* NaCrPu2N4 (space group No. 63): DFT-HSE06 calculated band gap 0.00 eV
* Fe2Co8Rh (space group No. 12): DFT-r2SCAN site moments (Fe) 2.92 μB, site moments (Rh) 0.87 μB
* YAsS3 (space group No. 40): r2SCAN+rVV10 hydrostatic bulk modulus 19.1 GPa
* Ni3Pd2Ga8 (space group Cmmm): DFT-r2SCAN electrons per atom (filled shells, Ga 4p) 2.1, band centre from the Fermi level (filled shells, Ga 4p) -4.08 eV
* LaNiF5 (space group No. 15): r2SCAN+U mean Bader basin volume (La) 18.7 Å³, mean Bader basin volume (Ni) 9.0 Å³, mean Bader basin volume (F) 16.3 Å³
* NiCu2Al2 (space group No. 15): DFT-r2SCAN states at the Fermi level 0.33 per eV per atom
* HfNiPdZn (space group No. 119): DFT-r2SCAN absorption of a small sphere in water (400 to 700 nm) 13 μm²/μm³, absorption of a small sphere in water (700 to 1350 nm) 4.2 μm²/μm³
* YRu2SiP (space group I4mm): DFT-r2SCAN mean Bader basin volume (Y) 14.5 Å³, mean Bader basin volume (Ru) 17.9 Å³, mean Bader basin volume (Si) 13.0 Å³, mean Bader basin volume (P) 16.6 Å³
* PtAuGa2 (space group Pmc21): DFT-r2SCAN elastic constant (C11) 132 GPa, elastic constant (C12) 110 GPa, elastic constant (C13) 110 GPa, elastic constant (C22) 181 GPa, elastic constant (C23) 111 GPa, elastic constant (C33) 187 GPa
* Na2TlAcBr6 (space group No. 146): r2SCAN+rVV10 volume 34.2 Å³ per atom
* Y3Mg3CuAuGa (space group P-6): DFT-r2SCAN calculated band gap with spin-orbit coupling 0.00 eV
* FrNaIn2Bi2 (space group P-3m1): r2SCAN+rVV10 nearest neighbours (In–Bi) 3.06 Å, nearest neighbours (Na–In) 3.32 Å, nearest neighbours (Fr–Bi) 4.00 Å